First-principles data

Ga3AsP2O12 (C2) was studied in GGA-PBEsol (remark: doubtful), where its hole effective mass (harmonic mean over directions) equals 3.568 m_e.
Li2CdMn3O8 (R-3m, rhombohedral) (+1.5% biaxial strain in the (11-20) plane) was studied in GGA-PBE, where its net spin moment equals 0.64 μB/atom.
Within GGA-PBEsol, Fe6CoPt (P4/mmm, tetragonal) (+1% biaxial strain in the (001) plane) is found to have a net spin moment of 2.27 μB/atom.
Within EAM (force field), FePt2Ni5 (P4/mmm, tetragonal) is found to have an elastic stiffness constant C44 of 100.6 GPa, a Poisson's ratio (Hill) of 0.357, a speed of sound (longitudinal, polycrystalline) of 4.643 km s⁻¹, a speed of sound (shear waves, polycrystal) of 2.189 km s⁻¹ and a Debye temperature ΘD from the average sound velocity of 324.9 K.
IrPdNi2Si4 (Pm, monoclinic) was studied in GGA-PBEsol, where its average volume per atom equals 13.2 A^3/atom.
Within r²SCAN, Ti3B2Si (P6_3/mmc, hexagonal) (-0.8% biaxial strain in the (0001) plane) is found to have a density of electronic states g(E) within roughly 0.4 eV on either side of the Fermi level of 0.512 states/eV per atom.
Cr3S4-type tricobalt tetraselenide was studied in GGA-PBEsol, where its average Co-site bond length (first coordination sphere) equals 2.433 Å.
NiSnTa2O8 (C2/m, monoclinic) was studied in PET-OMat-S (machine-learned potential), where its G_VRH equals 43.31 GPa, its aggregate Young's modulus Y (VRH) equals 108.4 GPa, its Poisson's ratio (Hill) equals 0.251, its speed of sound (longitudinal, polycrystalline) equals 4.476 km s⁻¹, its speed of sound (shear waves, polycrystal) equals 2.579 km s⁻¹ and its Debye temperature ΘD from the average sound velocity equals 352.2 K.
cinnabar mercuric telluride was studied in GGA-PBEsol, where its theoretical minimum direct band gap equals 0.513 eV. As measured, HgTe (F-43m) has a band gap of 0.0 eV (300 K).
IrSb3 (iridium triantimonide) (Im-3, cubic) (-1.6% uniaxial strain along [111]) was studied in r²SCAN, where its lowest optical-branch frequency at the BZ center (negative for an imaginary mode) equals 85.30 1/cm.
Within PET-MAD-S 1.6 (machine-learned potential), ZnHfP2 (R3m, rhombohedral) is found to have an enthalpy of formation of -0.55 eV/atom.
Within PBE+D3, As (Pm-3m) is found to have a Poisson's ratio (Hill) of 0.279, a speed of sound (longitudinal, polycrystalline) of 4.710 km s⁻¹, a speed of sound (shear waves, polycrystal) of 2.607 km s⁻¹ and a Debye temperature ΘD from the average sound velocity of 317.6 K. Experiment gives As (rhombohedral, R-3m) a Debye temperature of 285 K (mean value).
c-zirconium oxide was studied in GGA-PBEsol, where its low-frequency dielectric constant equals 40.3. When it is measured, the static permittivity is 29.3 (cubic).
GaInSb2 (P3m1) was studied in SevenNet-0 (machine-learned potential) (remark: without LO-TO splitting), where its ω_max(Γ) equals 171 1/cm.
AlN (aluminum nitride) was studied in GW (G₀W₀@LDA), where its theoretical band gap equals 5.69 eV. Experimentally, it has a band gap of 6.1 eV (wurtzite, 0 K).
Within HSE06@PBE, a nanosheet of In2Ga2SSe3 is found to have a theoretical minimum direct band gap of 2.676 eV.
TiYAl2O6 (P4/mmm, tetragonal) (on the lattice of LuYAl2O6) was studied in revPBE, where its net spin moment equals 0.10 μB/atom.
Gd3Ni7BP (P63/mmc) was studied in PBE+U, where its average volume per atom equals 14.3 A^3/atom.
Within GGA-PBEsol, TaNb3N4 (C2/m, monoclinic) is found to have an average volume per atom of 10.5 A^3/atom.
W2MoO9 (Cmmm) was studied in GGA-PBE, where its compression modulus equals 172 GPa.
BiMnO2F2 (C2/c) was studied in PBE+U, where its lattice constant a equals 11.75 Å, its b equals 5.172 Å, its c-axis length equals 5.868 Å and its angle β between the conventional lattice vectors a and c equals 103.7 degrees.
Within r²SCAN, Y2CoTiO6 (Fm-3m, cubic) (remark: doubtful: it includes the strain energy of another functional's geometry) is found to have an enthalpy of formation of -2.88 eV/atom.
Cd3SnTe4 (Pm-3m) was studied in GGA-PBEsol (remark: without LO-TO splitting), where its ω_max(Γ) equals 123 1/cm.
Within GGA-PBE, HfTiO4 (hafnium titanate) (Pc, monoclinic) is found to have a theoretical band gap of 2.83 eV. In the lab, HfTiO4 (orthorhombic, Pbcn) shows an optical gap of 3.42 eV (film, annealed, indirect allowed transition, XPS Hf:Ti 0.38:0.62, optical absorption).